Computed values

[GGA-PBEsol] InGa₂B₂Bi₅ (space group No. 160), under biaxial strain of +3.6% in the (0001) plane, other dimensions fixed (remark: doubtful): elastic strain energy = 22.29 meV/atom